- Ga2AlB3 (Immm, #71): DFT (r2SCAN) E_form 0.20 eV per atom